DFT-PBEsol gives β-CsSiH3 an aggregate shear-wave velocity VS of 1.415 km/s and a ΘD (elastic) of 174.0 K.

DFT-PBEsol predicts that Cs2FeF5 (P4/mmm) has an aggregate shear-wave velocity VS of 1.797 km/s and a ΘD (elastic) of 214.6 K.